DFT results

| Crystal | Case | Functional | Remark | Surface stress component parallel to the 5.04 Å lattice vector (positive = tensile) [N/m] | Surface stress f_⊥ (perpendicular to the 5.04 Å cell edge, positive for tension) [N/m] | Magnitude of the surface stress f_xy (x along the 5.04 Å cell edge) [N/m] |
|---|---|---|---|---|---|---|
| slab model of the orthorhombic Pca21 HfO2 (010) surface (free-standing, 4 cation layers) | polar axis ∥ c, surface O-to-F exchange (2 F per O) at a coverage of 2 exchanged O per 26 Å² on each face | r2SCAN+rVV10 | not checked against measurements; it may have no barrier to the lower form; only metastable | 0.25 | 1.53 | 0.00 |